- Re2FeSn3 [Cmmm]: DFT (r2SCAN) (remark: doubtful) Hill-averaged shear modulus GH 65.93 GPa, Hill-averaged Young's modulus 171.1 GPa, νH 0.297, polycrystalline longitudinal sound velocity 4.564 km/s, transverse wave speed cT in a polycrystalline solid 2.451 km/s, elastic-constant Debye temperature TD 301.3 K
- Hf2BTe [R-3m]: PET-OMat-S (machine-learned potential) Hill-averaged shear modulus GH 80.86 GPa, Hill-averaged Young's modulus 198.5 GPa, single-crystal elastic constant C11 225.2 GPa, single-crystal elastic constant C12 64.92 GPa, single-crystal elastic constant C13 69.01 GPa, single-crystal elastic constant C33 235.4 GPa